First-principles data

## MoCl5_ads on molybdenum (111)
detailed balance with unit sticking on RPBE//rev-vdW-DF2 results
remark: the same calculation in rev-vdW-DF2 missed its lab check on binding energies; some starts fell apart, so it may be short-lived
log10 of the desorption rate constant in s⁻¹ (200 °C): -33.8
log10 of the desorption rate constant in s⁻¹ (300 °C): -24.8
log10 of the desorption rate constant in s⁻¹ (400 °C): -18.4

## HCHO_ads on ruthenium (10-11)
detailed balance with unit sticking on optB88-vdW//rev-vdW-DF2 results
remark: the same calculation in rev-vdW-DF2 missed its lab check on binding energies
log10 of the desorption rate constant in s⁻¹ (200 °C): -1.9
log10 of the desorption rate constant in s⁻¹ (300 °C): 1.4
log10 of the desorption rate constant in s⁻¹ (400 °C): 3.8

## SiF3N(CH3)2 bound to the silicon-terminated (10-11) face of hexagonal-phase MoSi2
detailed balance with unit sticking on rev-vdW-DF2 results
remark: this method missed its lab check on binding energies
log10 of the desorption rate constant in s⁻¹ (200 °C): 12.1
log10 of the desorption rate constant in s⁻¹ (300 °C): 12.9
log10 of the desorption rate constant in s⁻¹ (400 °C): 13.4

## C6H6 adsorbed on Rh(111)
detailed balance with unit sticking on r2SCAN+rVV10//rev-vdW-DF2 results
remark: the same calculation in rev-vdW-DF2 missed its lab check on binding energies; some starts fell apart, so it may be short-lived; the slab's lower magnetic state isn't used
log10 of the desorption rate constant in s⁻¹ (200 °C): -12.2
log10 of the desorption rate constant in s⁻¹ (300 °C): -7.1
log10 of the desorption rate constant in s⁻¹ (400 °C): -3.5